First-principles data

r²SCAN gives BiMg₃N (P6₃/mmc, #194) a formation energy from the elements of -0.62 eV per atom.
r2SCAN+rVV10 predicts that In₂ZnGeN₄ (Pc, #7) has a formation energy from the elements of -0.26 eV per atom.
rev-vdW-DF2 gives dihafnium selenide (P3̄m1, #164) a formation energy from the elements of -0.77 eV per atom.
r²SCAN predicts that LiCu2Sn (Pmmn) has a formation energy from the elements of -0.15 eV per atom.
r²SCAN predicts that Ti₅B₄C₃ (P3̄m1, #164) has a formation energy from the elements of -1.04 eV per atom.
optB86b-vdW gives Ba7O6 (I4/mmm) a formation energy from the elements of -2.51 eV per atom.
r²SCAN gives SnZrMg₂O₆ (R3, #146) a formation energy from the elements of -2.82 eV per atom.
r2SCAN+rVV10 gives Zn₂CdSe₃ (Cmc2₁, #36) a formation energy from the elements of -0.79 eV per atom.